amorphous InGaZnO4, O atom (bonded to 1 In, 1 Ga and 1 Zn; 3.45 Å from the defect) at an O vacancy (charge +2; the missing O was bonded to 1 Ga and 2 Zn; nearest metals Zn at 2.6 Å, Zn at 2.8 Å, Zn at 2.9 Å, Ga at 2.9 Å and Ga at 3.5 Å) by HSE06 on r²SCAN geometries (remark: such values missed their lab check; a learned potential made the glass) => ¹⁷O quadrupole coupling C_Q (eQV_zz/h) 4.68 MHz